Compound & Case & Method & Remark & Result \\
\hline
Co/Si-terminated CoSi$_{2}$(110) surface covered by a layer of F atoms & 4.9 F atoms/nm² & RPBE on rescaled rev-vdW-DF2 geometries & the same calculation in rev-vdW-DF2 missed its lab check on pure metals & mean E$_{ads}$ per F from HF(g) with release of ½ H$_{2}$(g), negative for exothermic adsorption -0.86 eV \\
the reaction Hf(NH2)I3* + H* → Hf(NH2)I2* + HI* on Hf/N-terminated HfN(100) & - & rev-vdW-DF2 & freeing the products takes more than this barrier; a reactant or product has no intact minimum & length of the breaking Hf-I bond in the transition state 3.76 angstrom; forming I-H bond distance at the TS 1.94 angstrom; magnitude of the imaginary vibrational wavenumber at the saddle point, slab kept rigid 278 cm^-1; net atomic Bader charges summed over the adsorbate in the transition state -0.95 e; zero-point energy correction to the forward activation energy -0.08 eV \\
Si vacancy close to the interface of a Si$_{0.5}$Ge$_{0.5}$ epilayer pseudomorphically strained to Si(001) & 2.1 Å into the Si0.5Ge0.5 from interface 1, at a site bonded to 1 Ge + 3 Si, Fermi level at the VBM of Si0.5Ge0.5, against Si & HISS & one site in one model; not checked against measurements & ΔH$_{f}$ (q = 0) 3.93 eV; ΔH$_{f}$ (q = -1) 4.42 eV; ΔH$_{f}$ (q = -2) 5.33 eV \\
gas-phase oxygen transfer WCp2 + N2O → WOCp2 + N2 & - & PW6B95-D3(BJ)//ωB97X-D3(BJ) & the same calculation in ωB97M-V missed its lab check on transition metals' reaction enthalpies; strong spin-orbit coupling is left out & ΔH$_{r}$(T = 298 K) -408.7 kJ/mol \\
α-cristobalite SiO2(101) with 4.9 single silanols per nm² & C atom (in C8H21N2Sn; bonded to 3 H and N; one of 4 alike) of the adsorbed product of the step O-H* + Sn(tBu)(NMe2)3 → O-Sn(tBu)(NMe2)2* + HNMe2, coverage 0.61 per nm² & HSE06 ΔSCF on r²SCAN+rVV10 geometries & its lab check passed, but had no case like this; the product may have lower forms & C 1s binding energy (referenced to the vacuum level of the adsorbate-free surface, calibrated to one measured line) 291.43 eV \\
amorphous In-Ga-Zn oxide (In:Ga:Zn = 4:1:1) & In atom (with a share of the trapped electrons; neighbours O at 2.09, 2.11 and 2.15 Å; nearest metal In at 2.85 Å; 3.78 Å from the defect) at interstitial H (charge -1; as a hydroxyl; nearest metals Ga at 2.4 Å, In at 2.7 Å, In at 2.7 Å, In at 2.9 Å and In at 3.1 Å) & LAK on r²SCAN geometries & such values missed their lab check, which had only other elements; a learned potential made the glass; metals trap two of the electrons, and in HSE06 such forms are almost never as stable as charge +1; includes a lasting rearrangement of the glass; the sign means little, as η is near 1 & ¹¹⁵In NMR quadrupolar coupling parameter C_Q -207 MHz; quadrupolar asymmetry 0.85 \\
reaction Ni(EtCp)2(g) + SiH3Cl(g) → NiSi(s) + 2 cyclo[C(CHCH3)CHCHCHCH](g) + 2 H2(g) + HCl(g) & - & ωB97M(2) with measured sublimation enthalpies and rev-vdW-DF2's formation energy of the solid & the same calculation in ωB97M-V missed its lab check & ΔH_298K for the reaction 2.03 eV \\
a-Al$_{2}$O$_{3}$ with a surface fluorine concentration of 7.2 at./nm² & etch step *AlF + *O + HF(g) + H2O(g) → *AlF-F + *O-H + H2O(g) (HF splitting its H-F bond over AlF and O, with H2O as the proton's relay), at a site with one Al that starts bonded to F at 1.78, O at 1.80, O at 1.88, O at 1.88 and O at 1.88 Å, 1.11 nm² cell & HSE06-D3(BJ)//r²SCAN+rVV10 & not checked against measurements; a surface atom is also pulled from its site; one patch of a glass that a learned potential made; one site of one small amorphous model; the surface is metastable, as it has a lower form & E(separated products) − E(separated reactants) -1.28 eV; reaction energy ΔE$_{r}$ (free reactants to adsorbed products, desorption excluded) -2.16 eV; energy required to desorb the volatile reaction product 0.88 eV \\